DFT results

Q: What does transition-state theory on rev-vdW-DF2//r2SCAN+rVV10 give for bis(cyclopentadienyl)dimethylhafnium adsorbed on a full inhibitor layer of (dimethylamino)trimethylsilane (bound by SiMe3(NMe2) + H* → SiC3H9* + C2H7N; 2.8 per nm²), less one molecule per cell, on amorphous SiO2 with 4.1 OH per nm² (1.45 nm² cell) (remark: not checked against measurements; one patch of a glass that a learned potential made; the slab has a lower form; with estimated vibrations)?
A: The activation energy of non-dissociative desorption at 250 °C (Arrhenius) is 0.59 eV, the log10 of the molecular desorption rate constant in s⁻¹ at 150 °C is 10.7, the log10 of the molecular desorption rate constant in s⁻¹ at 250 °C is 12.1 and the log10 of the molecular desorption rate constant in s⁻¹ at 350 °C is 13.0.

Task: estimate the transition-state theory on ωB97M-V//r2SCAN+rVV10 result for aniline adsorbed on β-Si3N4(0001) with 6.0 OH/nm² and 6.0 NH/nm² (1.50 nm² cell) (remark: not checked against measurements; the slab has a lower form).
Answer: activation energy of non-dissociative desorption at 250 °C (Arrhenius) 0.68 eV, log10 of the molecular desorption rate constant in s⁻¹ at 150 °C 8.9, log10 of the molecular desorption rate constant in s⁻¹ at 250 °C 10.5, log10 of the molecular desorption rate constant in s⁻¹ at 350 °C 11.5 and log10 of the molecular desorption rate constant in s⁻¹ at 450 °C 12.3